{"compound": "α-Al2O3", "system": "Mg dopant on an Al site (MgAl), charge -1", "method": "r²SCAN", "remark": "such values missed their lab check", "initial-state O 1s BE shift vs. the perfect crystal (avg. of 3 atoms, 1.9 Å from defect center) [eV]": -0.99, "initial-state O 1s BE shift vs. the perfect crystal (avg. of 3 atoms, 2.1 Å from defect center) [eV]": -0.90, "initial-state O 1s BE shift vs. the perfect crystal (avg. of 2 atoms, 3.2 Å from defect center) [eV]": -0.39}
{"compound": "monoclinic ZrO2", "system": "Al dopant on a Zr site (AlZr), net spin 2 μB at charge +1 and 1 μB at charge 0", "method": "HSE06 + one-dimensional multiphonon theory", "remark": "the same atoms are lower as another defect; the host also self-traps holes; from an extrapolated curve; such values missed their lab check badly, and real capture can be far faster", "hole capture cross-section σp at 300 K via direct multiphonon emission, defect charge q = 0 before capture [cm²]": 1.9e-15, "hole capture cross-section σp at 150 K via direct multiphonon emission, defect charge q = 0 before capture [cm²]": 1.8e-15, "hole capture cross-section σp at 450 K via direct multiphonon emission, defect charge q = 0 before capture [cm²]": 1.9e-15, "direct multiphonon hole capture coefficient at 300 K for the defect in charge state 0 [cm³/s]": 1.2e-08, "Ea of the hole-capture cross-section σp(T) around 300 K (initial charge state q = 0) [eV]": 0.00}
{"compound": "additional O atom in a-W2C", "system": "in one cell, at the most stable site, with nearby atoms W 2.12, W 2.17, W 2.18, W 2.18, W 2.23 Å away, without zero-point energy", "method": "PBEsol on rescaled r2SCAN geometries", "remark": "not checked against measurements; a learned potential made the glass", "energy change per atom on dissolving from triplet O2 gas into the most stable site [eV]": -2.40}
{"compound": "C2H2_ads on rhodium (111)", "method": "optB88-vdW//rev-vdW-DF2", "remark": "the same calculation in rev-vdW-DF2 missed its lab check", "chemisorption or physisorption energy (negative if bound) [eV]": -2.71, "formation energy referenced to gas-phase CH4 and H2 [eV]": 1.72}